Computed values

[rev-vdW-DF2//r²SCAN+rVV10] methylated amorphous SiO2 with 2.8 Si-CH3/nm² and 1.4 OH/nm² (model of SiOCH), reaction C4H11O3Si* + H* → C4H10 + H2O3Si* at a full inhibitor layer of butyltrihydroxysilane (bound by Si(nBu)(OH)3 → SiC4H11O3* + H*; 2.8 per nm²), 1.45 nm² supercell (remark: r2SCAN+rVV10 missed its lab check on layers' densities and losses; one patch of a glass that a learned potential made; the slab may have a lower form): activation barrier = 2.54 eV, ΔEr (products adsorbed on the surface) = -0.76 eV, ΔEr (gaseous product desorbed) = -0.41 eV, product desorption energy = 0.36 eV
[r²SCAN+rVV10] adsorbate-free Si(001)-(2×1), reaction GeH4(g) → GeH3* + H* (dissociative adsorption) at facing atoms of two dimer rows (bare Si and bare Si), 2.36 nm² surface cell (remark: this method missed its lab check on barriers; a state with two lone dangling bonds may have a lower, spin-polarized form): energy barrier measured from the adsorbed state = 0.02 eV, transition state energy with respect to the isolated reactants = -0.46 eV, reverse activation barrier Ea(rev) = 1.72 eV, ΔE‡_overall, largest rise from any state to a subsequent one = 0.02 eV